Calculated properties

We ran HSE06 ΔSCF on r2SCAN+rVV10 geometries on a C atom (bonded to 3 H and C; one of 2 alike) of intact adsorbed AlMe2(OiPr) on trimethylsilylated α-cristobalite SiO2(101) (2.4 OSiMe3/nm², 2.4 OH/nm²) (surface coverage 0.61 nm⁻²) (remark: its lab check passed, but had no case like this; one of several forms of this termination) and found that its BE(C 1s) relative to E_vac of the surface prior to adsorption (single-line experimental calibration) is 288.97 eV.